Computed values

| formula | symmetry | method | theoretical band gap [eV] | experiment |
|---|---|---|---|---|
| BiMn2VO7 | Cm | PBE0 | 2.85 | - |
| h-boron nitride | - | SCAN | 4.00 | band gap = 5.9 eV (hexagonal, direct) |